{"formula": "Mg_Cu substitutional defect at the Σ5(310)[001] STGB in fcc Cu", "case": "one Mg atom per 0.20 nm² of boundary, pulled along its normal at 0 K with the lateral lattice held, 40-site bicrystal 3.6 Å across at its narrowest with boundaries 12 Å apart, strain counted from the clean bicrystal's length, tension positive", "xc": "r²SCAN", "remark": "not fully relaxed", "tensile stress at 19.5% strain [GPa]": 11.1, "tensile stress at 21% strain [GPa]": 10.8, "tensile stress at 24% strain [GPa]": 11.0, "tensile stress at 27% strain [GPa]": 10.8}
{"formula": "fcc iridium Σ9 (221)[11̄0] symmetric tilt grain boundary", "case": "pulled along its normal at 0 K with the lateral lattice held, 76-site bicrystal 5.4 Å across at its narrowest with boundaries 13 Å apart, 450 eV cutoff, strain counted from the clean bicrystal's length, tension positive", "xc": "RPBE", "tensile stress at 0% strain [GPa]": 0.0, "tensile stress at 3% strain [GPa]": 13.6, "tensile stress at 6% strain [GPa]": 23.7, "tensile stress at 9% strain [GPa]": 28.6}
{"formula": "the Σ3 (111)[1-10] symmetric tilt grain boundary in CsCl-type RuAl", "case": "pulled along its normal at 0 K with the lateral lattice held, 28-site bicrystal 4.2 Å across at its narrowest with boundaries 12 Å apart, 450 eV cutoff, strain counted from the clean bicrystal's length, tension positive", "xc": "RPBE", "tensile stress at 0% strain [GPa]": 0.4, "tensile stress at 3% strain [GPa]": 8.5, "tensile stress at 6% strain [GPa]": 14.6, "tensile stress at 9% strain [GPa]": 19.2, "tensile stress at 12% strain [GPa]": 22.6, "tensile stress at 15% strain [GPa]": 24.9}
{"formula": "perfect crystal of hcp Ru", "case": "pulled normal to (11-21) at 0 K with the lateral lattice held and no shear, in its smallest cell, which allows no slip, tension positive", "xc": "r²SCAN", "tensile stress at 0% strain [GPa]": 0.0, "tensile stress at 3% strain [GPa]": 16.0, "tensile stress at 6% strain [GPa]": 27.9, "tensile stress at 9% strain [GPa]": 36.4, "tensile stress at 12% strain [GPa]": 42.2, "tensile stress at 15% strain [GPa]": 45.8}
{"formula": "Zr substituting for Ni at the Σ5 (210)[001] symmetric tilt grain boundary in CsCl-type NiAl", "case": "one Zr atom per 0.37 nm² of boundary, pulled along its normal at 0 K with the lateral lattice held, 88-site bicrystal 5.7 Å across at its narrowest with boundaries 14 Å apart, strain counted from the clean bicrystal's length, tension positive", "xc": "RPBE", "tensile stress at 0% strain [GPa]": -6.1, "tensile stress at 3% strain [GPa]": -0.3, "tensile stress at 6% strain [GPa]": 4.1, "tensile stress at 9% strain [GPa]": 8.1}